DD-r2SCAN gives a carbon–vacancy defect pair (CAs–VAs) in GaAs (overall spin moment 1 μB when the defect charge is +1, 0 μB when it is 0) (remark: one charge is never the lowest (negative U); other motions may carry the capture; one vibration describes it poorly; from an extrapolated curve; such barriers missed their lab check, and real ones can be far lower) a Marcus capture barrier (electron capture at charge +1) of 0.11 eV. r2SCAN meta-GGA predicts that zinc at the silicon position (ZnSi) in 3C-SiC (overall spin moment 3 μB when the defect charge is +1, 2 μB when it is 0) (remark: the carrier changes its orbital on the way; such barriers missed their lab check, and real ones can be far lower) has a Marcus capture barrier (electron capture at charge +1) of 2.41 eV, a classical capture barrier from the configuration-coordinate curves (hole capture at charge 0) of 0.01 eV and a Marcus capture barrier (hole capture at charge 0) of 0.01 eV. DD-r2SCAN gives nitrogen at the oxygen position (NO) in HfZrO4 (space group Pc) (at an O site coordinated by 1 Hf and 2 Zr (mean distance 2.11 Å), magnetic moment 0 μB in charge state +3 and 1 μB in charge state +2, metastable configuration in charge state +2) (remark: it has rearranged away from the named sites; a lower electronic state was found; the carrier changes its orbital on the way; one vibration describes it poorly; such barriers missed their lab check, and real ones can be far lower) a Marcus capture barrier (electron capture at charge +3) of 0.15 eV.